First-principles data

compound; symmetry; system; method; remark; result
adsorbed S atom on RhAl(110) with mixed Al–Rh termination; -; S coverage 1.3 atoms/nm², lowest-energy site; BEEF-vdW on rescaled rev-vdW-DF2 geometries; the same calculation in rev-vdW-DF2 missed its lab check on pure metals; S adsorption energy E_ads referenced to gas-phase H2S minus H2 (negative values are exothermic) -1.38 eV
silicon-rich hydrogenated amorphous silicon nitride (SiN:H) with 13% H (modelled as Si52N56H16); -; reaction Si-Si + HCl → Si-Cl + H-Si of one molecule with one Si-Si bond, at one 2.44 Å bond picked as typical, with the attacked Si bonded to 3 N and 1 Si, and the leaving Si to 3 N and 1 Si at angles of 90°, 114° and 119° to the bond, in the product; r2SCAN+rVV10; the glass is a bond-switching model; "separation between the attacked Si and the departing Si 3.55 Å; distance of the molecule's chlorine atom from the attacked silicon atom 2.16 Å; r(Cl_mol···H_transferred) 2.20 Å; separation between the departing silicon and the hydrogen being transferred 1.46 Å"
HfSiO4; I41/amd; Al on Si's site next to N on O's site, charge +3, spin 1/2, about C1 symmetry, nucleus: O with 1 N at 1.16 Å and 2 Hf at 2.41 to 2.64 Å, 1.16 Å from the atom with the most spin; HSE06; -; l = 1 component of the spin population in the atom's PAW sphere 0.158 electrons
reaction MoCp2Cl2* → MoCpCl2* + (Cp)* on Mo(110) precovered with 9.1 NH per nm²; -; in-plane cell area 1.75 nm²; harmonic transition-state theory on rev-vdW-DF2; "this method missed its lab check on clean surfaces' barriers; the layer rearranges into a higher form than its reference, and a lower one may exist; an adsorbed state may be short-lived; the layer has a lower arrangement that the search missed; only an estimate, as no saddle converged; may be too fast, as any rise to the separated fragments isn't counted"; "log10 of the forward rate constant in s⁻¹ at 200 °C 4.8; log10 of the forward rate constant in s⁻¹ at 300 °C 6.1; log10 of the forward rate constant in s⁻¹ at 400 °C 7.0"
the reaction Cu(P(CH3)3)(Cp)* → Cu(P(CH3)3)* + (Cp)* on Al-terminated θ-CuAl2(001) precovered with 6.0 C2H5 per nm²; -; 1.83 nm² cell; optB88-vdW//rev-vdW-DF2; "the same calculation in rev-vdW-DF2 missed its lab check on clean surfaces' barriers; the saddle has no imaginary mode on a rigid slab; the surface itself rearranges; the layer rearranges into a higher form than its reference, and a lower one may exist; the search may have missed a lower arrangement of the layer; getting through the layer probably has a higher barrier"; ETS − E(gas-phase reactant) 1.31 eV
4H-SiC; -; F_C–Ga_Si pair, charge-state-specific ground-state geometry; HSE06; not checked against measurements; "formation enthalpy change ΔHf of the defect (q = +2, EF = E_VBM) at -1.5% hydrostatic volumetric strain 161 meV; formation enthalpy change ΔHf of the defect (q = +2, EF = E_VBM) at +1.5% hydrostatic volumetric strain -160 meV; E_form(ε_biax = -2%) − E_form(ε_biax = 0), (001) plane, q = +2, EF = EV 479 meV; E_form(ε_biax = +2%) − E_form(ε_biax = 0), (001) plane, q = +2, EF = EV -216 meV; formation enthalpy change of the defect in charge state +2 with uniaxial loading along [100] to -1% strain, preferred orientation, Fermi energy at the valence-band edge 195 meV; formation enthalpy change of the defect in charge state +2 with uniaxial loading along [100] to +1% strain, preferred orientation, Fermi energy at the valence-band edge -1 meV"
first intermediate (INT1) in the aqueous reaction of HF with Si(NH2)3-NH2 (silicon nitride cluster model, Si-N scission); -; "2 further explicit waters, etchant at 1 mol/L, associative path; at this point: adduct"; B3LYP-D4/C-PCM; -; "r(Si–N_leaving) 1.758 Å; new Si–F bond length 1.714 Å; entering group–reaction centre–leaving group bond angle 92 °"
the intermediate in the aqueous cleavage of the Si-O bond of Si(CH3)(OH)2-OSiH3 (a cluster model of a low-k organosilicate) by F⁻; -; "2 further explicit waters, etchant at 1 mol/L, associative path; at this point: adduct"; B3LYP-D4/C-PCM; -; "r(Si–O_leaving) 1.781 Å; new Si–F bond length 1.794 Å; entering group–reaction centre–leaving group bond angle 175 °"